Simulation summary

## CaNi2Sb2 in C2/m, no. 12
PBEsol+DMFT results
largest persistent d-electron local moment in the paramagnet: 0.064 Bohr magnetons
highest instantaneous on-site magnetic moment of the d electrons: 0.930 Bohr magnetons
quasiparticle mass enhancement: 1.242

## Ti3MoCo2Si2Ge in Pm, no. 6
PBEsol+DMFT results
largest persistent d-electron local moment in the paramagnet: 0.191 Bohr magnetons
highest instantaneous on-site magnetic moment of the d electrons: 1.709 Bohr magnetons
quasiparticle mass enhancement: 1.294

## Zr2NiS4 in Cm, -1.5% uniaxial strain along [010]
PBEsol+DMFT results
largest persistent d-electron local moment in the paramagnet: 0.029 Bohr magnetons
highest instantaneous on-site magnetic moment of the d electrons: 1.007 Bohr magnetons

## Nb2MoRu in P4/mmm, no. 123
PBEsol+DMFT results
largest persistent d-electron local moment in the paramagnet: 0.061 Bohr magnetons
highest instantaneous on-site magnetic moment of the d electrons: 1.717 Bohr magnetons
quasiparticle mass enhancement: 1.117

## LaNiBi2 in P4/nmm
PBEsol+DMFT results
largest persistent d-electron local moment in the paramagnet: 0.097 Bohr magnetons
highest instantaneous on-site magnetic moment of the d electrons: 0.964 Bohr magnetons
quasiparticle mass enhancement: 1.236

## MnFeSn in Pnma, no. 62
PBEsol+DMFT results
largest persistent d-electron local moment in the paramagnet: 2.892 Bohr magnetons
highest instantaneous on-site magnetic moment of the d electrons: 3.197 Bohr magnetons

## Cs2MnF5 in P4/mmm, +1.5% biaxial strain in the (001) plane
PBEsol+DMFT results
remark: not the ground state
largest persistent d-electron local moment in the paramagnet: 3.919 Bohr magnetons
highest instantaneous on-site magnetic moment of the d electrons: 3.969 Bohr magnetons

## Ni3Zn in I4/mmm, no. 139
PBEsol+DMFT results
largest persistent d-electron local moment in the paramagnet: 0.220 Bohr magnetons
highest instantaneous on-site magnetic moment of the d electrons: 0.995 Bohr magnetons
quasiparticle mass enhancement: 1.949

## Zr4FePdP2 in Pm, no. 6
PBEsol+DMFT results
largest persistent d-electron local moment in the paramagnet: 0.368 Bohr magnetons
highest instantaneous on-site magnetic moment of the d electrons: 1.797 Bohr magnetons
quasiparticle mass enhancement: 1.124

## FePt3Pd12 in P4/mmm, at 5 GPa
PBEsol+DMFT results
largest persistent d-electron local moment in the paramagnet: 3.082 Bohr magnetons
highest instantaneous on-site magnetic moment of the d electrons: 3.192 Bohr magnetons

## Fe3Sn4 in C2/m, no. 12, at 4.5 gigapascals
PBEsol+DMFT results
largest persistent d-electron local moment in the paramagnet: 1.164 Bohr magnetons
highest instantaneous on-site magnetic moment of the d electrons: 2.014 Bohr magnetons
quasiparticle mass enhancement: 2.623

## LaCuSb2O7Cl in P4/mmm, no. 123, at 3 gigapascals
PBEsol+DMFT results
largest persistent d-electron local moment in the paramagnet: 0.873 Bohr magnetons
highest instantaneous on-site magnetic moment of the d electrons: 0.952 Bohr magnetons
quasiparticle mass enhancement: 2.084

## NbS2 in P-6m2, no. 187, at 4 gigapascals
PBEsol+DMFT results
largest persistent d-electron local moment in the paramagnet: 0.218 Bohr magnetons
highest instantaneous on-site magnetic moment of the d electrons: 1.689 Bohr magnetons
quasiparticle mass enhancement: 1.132

## Fe2InSi in P4/mmm
PBEsol+DMFT results
largest persistent d-electron local moment in the paramagnet: 0.551 Bohr magnetons
highest instantaneous on-site magnetic moment of the d electrons: 1.746 Bohr magnetons
quasiparticle mass enhancement: 1.692

## MnFe4 in C2/m, no. 12, biaxially strained by +3.6% in the (001) plane, cell otherwise fixed
PBEsol+DMFT results
largest persistent d-electron local moment in the paramagnet: 2.395 Bohr magnetons
highest instantaneous on-site magnetic moment of the d electrons: 2.949 Bohr magnetons

## Hf2Ni2GaBi in P-4m2
PBEsol+DMFT results
largest persistent d-electron local moment in the paramagnet: 0.007 Bohr magnetons
highest instantaneous on-site magnetic moment of the d electrons: 1.005 Bohr magnetons

## CrIr2Rh in P4/mmm, no. 123
PBEsol+DMFT results
largest persistent d-electron local moment in the paramagnet: 1.272 Bohr magnetons
highest instantaneous on-site magnetic moment of the d electrons: 2.411 Bohr magnetons
quasiparticle mass enhancement: 1.994

## Cu2CrGeSe4 in I-42m, no. 121, (001) biaxial strain, ε = -1.5%
PBEsol+DMFT results
largest persistent d-electron local moment in the paramagnet: 4.238 Bohr magnetons
highest instantaneous on-site magnetic moment of the d electrons: 4.339 Bohr magnetons

## Gd2Rh3Al in R-3m
PBEsol+DMFT results
largest persistent d-electron local moment in the paramagnet: 0.053 Bohr magnetons
highest instantaneous on-site magnetic moment of the d electrons: 1.185 Bohr magnetons
quasiparticle mass enhancement: 1.052

## Ir2VAl in Fm-3m, no. 225, constrained to the Mn2VAl lattice
PBEsol+DMFT results
largest persistent d-electron local moment in the paramagnet: 1.042 Bohr magnetons
highest instantaneous on-site magnetic moment of the d electrons: 2.040 Bohr magnetons
quasiparticle mass enhancement: 1.542

## CrVMoN3 in P3m1, on the lattice of CrVZrN3
PBEsol+DMFT results
largest persistent d-electron local moment in the paramagnet: 2.125 Bohr magnetons
highest instantaneous on-site magnetic moment of the d electrons: 2.623 Bohr magnetons

## B20 CrGe in P213, -1.5% uniaxial strain along [111]
PBEsol+DMFT results
largest persistent d-electron local moment in the paramagnet: 0.899 Bohr magnetons
highest instantaneous on-site magnetic moment of the d electrons: 2.187 Bohr magnetons
quasiparticle mass enhancement: 1.938

## CuMoFe2Pt4 in P4/mmm, +1.5% biaxial strain in the (001) plane
PBEsol+DMFT results
largest persistent d-electron local moment in the paramagnet: 2.667 Bohr magnetons
highest instantaneous on-site magnetic moment of the d electrons: 2.868 Bohr magnetons

## CoPt7Si2 in I4/mmm, no. 139
PBEsol+DMFT results
largest persistent d-electron local moment in the paramagnet: 1.834 Bohr magnetons
highest instantaneous on-site magnetic moment of the d electrons: 1.995 Bohr magnetons